DFT results

When SrAg$_{2}$Sb$_{2}$ (P4/nmm, tetragonal) is calculated with r²SCAN+rVV10, the energy of formation is -0.49 eV per atom.
We ran r2SCAN on NaMo$_{6}$Se$_{8}$ (R$\bar{3}$, rhombohedral) and found that its absorption of a small sphere in water (400 to 700 nm) is 7.0 μm²/μm³ and its absorption of a small sphere in water (700 to 1350 nm) is 3.4 μm²/μm³.
When SrCa$_{2}$ (P$\bar{3}$m1, trigonal) is calculated with r2SCAN, the interband ε2 (3 eV) is 1.9 and the interband ε2 (5 eV) is 2.3.
We ran r2SCAN on YRuAl$_{11}$ (C2/m, monoclinic) and found that its absorption of a small sphere in water (400 to 700 nm) is 9.6 μm²/μm³ and its absorption of a small sphere in water (700 to 1350 nm) is 2.7 μm²/μm³.
We ran r2SCAN on Sc$_{3}$Fe$_{4}$Si$_{4}$ (Immm, orthorhombic) and found that its energy of formation is -0.57 eV per atom.
When Sc$_{4}$RuAl (C2/c, monoclinic) is calculated with r2SCAN, the states at the Fermi level is 0.95 per eV per atom.
We ran r²SCAN+rVV10 on CsMo$_{3}$Se$_{3}$ (P6$_{3}$/m, hexagonal) and found that its absorption of a small sphere in water (400 to 700 nm) is 5.6 μm²/μm³ and its absorption of a small sphere in water (700 to 1350 nm) is 1.0 μm²/μm³.
We ran r²SCAN+rVV10 on LaInS$_{3}$ (P2$_{1}$/m, monoclinic) and found that its distance to the next valence band is 0.00 eV.
We ran r2SCAN on ZrNbCAs (P$\bar{3}$m1, trigonal) and found that its energy of formation is -0.97 eV per atom.
We ran r²SCAN+rVV10 on K2AgPSe4 (Fddd) and found that its energy of formation is -0.73 eV per atom.
We ran r2SCAN on YCo2Rh2B4 (P42mc) and found that its energy of formation is -0.49 eV per atom.
We ran r2SCAN on MgPd$_{5}$Cu$_{2}$ (I4/mmm, tetragonal) and found that its quadrupole coupling size (Cu) is 11.5 MHz and its highest NQR line (Cu) is 6.24 MHz.
When PbZnIn$_{2}$O$_{6}$ (R3, rhombohedral) is calculated with r2SCAN, the electrons per atom (filled shells, Pb 6s) is 0.9, the band centre from the valence band top (filled shells, Pb 6s) is -6.85 eV, the electrons per atom (filled shells, Pb 6p) is 0.9, the band centre from the valence band top (filled shells, Pb 6p) is -3.16 eV, the electrons per atom (filled shells, Zn 3d) is 9.9 and the band centre from the valence band top (filled shells, Zn 3d) is -3.95 eV.
When MnAgAuGa (P$\bar{4}$m2, tetragonal) is calculated with r2SCAN, the states at Fermi level with spin-orbit coupling is 0.24 per eV per atom.
When Zr$_{6}$CoRh$_{2}$ (Amm2, orthorhombic) is calculated with r2SCAN, the mean Bader basin volume (Zr) is 17.1 Å³, the mean Bader basin volume (Co) is 20.3 Å³ and the mean Bader basin volume (Rh) is 25.8 Å³.
We ran r2SCAN on NbFe$_{4}$B$_{2}$ (Cmmm, orthorhombic) and found that its unscreened plasma energy of free electrons is 4.40 eV, its least unscreened plasma energy over polarisations is 4.15 eV, its lowest plasmon is 20.51 eV, its plasmonic quality −ε1/ε2 at 633 nm is 0.20, its sunlight absorbed by an opaque piece is 37 % and its daylight through a 10 nm film is 22 %.